Calculated properties

[vdW-DF2] CsCl-type caesium bromide, (110) in-plane biaxial strain of -0.8% (remark: doubtful): direction-averaged hole mass m_h (harmonic mean) = 1.394 m0
[LAK] Be2Ag4SiGeS8 (Amm2) (remark: doubtful): direction-averaged hole mass m_h (harmonic mean) = 0.670 m0
[N12] Ag₂F₅In (Cmcm) (remark: doubtful): direction-averaged hole mass m_h (harmonic mean) = 3.884 m0
[DFT-PBEsol] BaLaO₆SrTa (Cm), uniaxially strained by -1.5% along [001] (remark: doubtful): direction-averaged hole mass m_h (harmonic mean) = 3.284 m0
[DFT-PBEsol] Ga₂N₇Sc₃Y₂ (R3m), 6 GPa (remark: doubtful: the gap is so narrow that the bands may be inverted): direction-averaged hole mass m_h (harmonic mean) = 0.566 m0
[BLYP+D3(BJ)] As₂CdCs₄ (R3̄m): direction-averaged hole mass m_h (harmonic mean) = 1.170 m0, shear modulus (VRH average) = 5.58 GPa, isotropic Young's modulus in the Voigt–Reuss–Hill (VRH) scheme = 14.87 GPa, C11 = 23.96 GPa, C12 = 11.10 GPa
[r2SCAN+D3(BJ)] CF₄ (perfluoromethane) (Cmc2₁) (remark: doubtful): direction-averaged hole mass m_h (harmonic mean) = 7.937 m0
[DFT-r2SCAN] N₂OScTa (P4mm), 10 GPa (remark: doubtful): direction-averaged hole mass m_h (harmonic mean) = 0.517 m0
[HLE17] Cs2HfBr5I (I4mm), +2% biaxial strain in the (110) plane, other dimensions held (remark: doubtful): direction-averaged hole mass m_h (harmonic mean) = 1.613 m0
[GAM] Be₂MgS₅Zn₂ (R3m), (101̄0) in-plane biaxial strain of -1%: direction-averaged hole mass m_h (harmonic mean) = 0.670 m0, strain energy = 1.798 meV/atom, half-trace of the in-plane stress tensor (compression negative) = -1.426 GPa
[DFT-r2SCAN] Li2CdSiS2Se2 (Cc), -0.75% biaxial strain in the (001) plane: direction-averaged hole mass m_h (harmonic mean) = 0.926 m0, strain energy = 0.749 meV/atom, half-trace of the in-plane stress tensor (compression negative) = -0.649 GPa
[DFT-r2SCAN] AlGa₆PSb₆ (Imm2): direction-averaged hole mass m_h (harmonic mean) = 0.195 m0
[r2SCAN+rVV10] I₆MgSn₂ (C2/m): direction-averaged hole mass m_h (harmonic mean) = 1.033 m0
[vdW-DF3-opt1] AuFPbSe (P4/nmm): direction-averaged hole mass m_h (harmonic mean) = 0.365 m0, shear modulus (VRH average) = 23.89 GPa, isotropic Young's modulus in the Voigt–Reuss–Hill (VRH) scheme = 64.60 GPa, C11 = 115.4 GPa, C12 = 65.05 GPa
[DFT-r2SCAN] FeGeRuZr (F4̄3m): direction-averaged hole mass m_h (harmonic mean) = 0.206 m0, median photon energy hν for optical transitions = 2.529 eV
[DFT-r2SCAN] GaN₆Sc₄Y (P2/m): direction-averaged hole mass m_h (harmonic mean) = 0.395 m0